Calculated properties

BiZrHf(1 1 0) (I4mm), slab thickness = 7.9 Å
functional: DFT (PBEsol)
surface energy: 1.33 J/m²

WIr2Ga (P4/mmm), (110) surface, 4.0 Å film
functional: PET-OMAD-S (machine-learned potential)
surface energy: 2.63 J/m²

AlP3(0001) (R-3m), slab thickness = 9.1 Å
functional: r2SCAN meta-GGA
surface energy: 0.28 J/m²

ZnAgGd2(1 1 0) (P4/mmm), slab thickness = 10.1 Å
functional: r2SCAN meta-GGA
surface energy: 1.03 J/m²

Ag3NiHf2(1 1 0) (P4mm), slab thickness = 7.2 Å
functional: PET-OMat-S (machine-learned potential)
surface energy: 1.34 J/m²

LaRuSi2 (P21/m), (010) surface, 6.1 Å film
functional: r²SCAN+SOC
remark: doubtful: it includes the strain energy of another functional's geometry
surface energy: 1.50 J/m²

Ti2Se (C2/m), (100) surface, 13.7 Å film
functional: HSE06 hybrid DFT
remark: doubtful: it includes the strain energy of another functional's geometry
surface energy: 1.02 J/m²

Ti3C2N(0 1 0) (Immm), slab thickness = 4.3 Å
functional: DFT (PBEsol)
surface energy: 1.91 J/m²

AlWO4(0 0 1) (P21/c), slab thickness = 10.0 Å
functional: HISS
remark: doubtful: it includes the strain energy of another functional's geometry
surface energy: 1.34 J/m²

Rh3Pu(1 1 1) (Pm-3m), slab thickness = 4.5 Å
functional: r2SCAN meta-GGA
surface energy: 1.87 J/m²

manganese aluminum(1 0 0) (Pmma), slab thickness = 8.5 Å
functional: r2SCAN meta-GGA
remark: doubtful
surface energy: 1.54 J/m²

HfCuSi2 (P4/nmm), (100) surface, 7.3 Å film
functional: DFT-LDA
remark: doubtful: it includes the strain energy of another functional's geometry
surface energy: 2.26 J/m²

SnSeTe(1 1 0) (C2/m), slab thickness = 15.1 Å
functional: TM
remark: doubtful: it includes the strain energy of another functional's geometry
surface energy: 0.37 J/m²

YPd2Si (P63/mmc), (10-10) surface, 3.7 Å film
functional: HSE06 hybrid DFT
remark: doubtful: it includes the strain energy of another functional's geometry
surface energy: 1.70 J/m²

Pb2Cs2STe2(0 1 0) (C2/m), slab thickness = 10.5 Å
functional: r²SCAN+SOC
remark: doubtful: it includes the strain energy of another functional's geometry
surface energy: 0.16 J/m²

RbAu2PSe4 (I222), (100) surface, 12.8 Å film
functional: TM
remark: doubtful: it includes the strain energy of another functional's geometry
surface energy: 0.30 J/m²

Ag4Cu (P4/mmm), (110) surface, 6.1 Å film
functional: DFT-LDA
remark: doubtful: it includes the strain energy of another functional's geometry
surface energy: 1.35 J/m²

CuIn2PSe2 (I-4m2), (100) surface, 6.2 Å film
functional: SevenNet-0 (machine-learned potential)
surface energy: 0.41 J/m²

Sn2AgMgSr(1 0 0) (I-4m2), slab thickness = 9.2 Å
functional: r²SCAN+D3(BJ)
surface energy: 0.99 J/m²

B3N2P(1 0 0) (I-4m2), slab thickness = 8.3 Å
functional: PET-OMAD-S (machine-learned potential)
surface energy: 1.25 J/m²

Zn2Hg2MgSe5(1 0 0) (I-4m2), slab thickness = 6.2 Å
functional: MS-B86bl
remark: doubtful: it includes the strain energy of another functional's geometry
surface energy: 0.22 J/m²

elemental gallium-III(1 1 0) (I4/mmm), slab thickness = 14.0 Å
functional: HSE06 hybrid DFT
remark: doubtful: it includes the strain energy of another functional's geometry
surface energy: 0.54 J/m²
experiment: Ga (Cmce): mean surface energy 0.77 J/m² (293 K)

NaKRbSb(10-10) (P-3m1), slab thickness = 4.9 Å
functional: MS1
remark: doubtful: it includes the strain energy of another functional's geometry
surface energy: 0.24 J/m²

niobium metal(0 0 1) (Cccm), slab thickness = 7.2 Å
functional: HSE06 hybrid DFT
remark: doubtful: it includes the strain energy of another functional's geometry
surface energy: 2.28 J/m²
experiment: Nb (Im-3m): mean surface energy 2.1 J/m² (high temperature, printed temperature unit doubtful)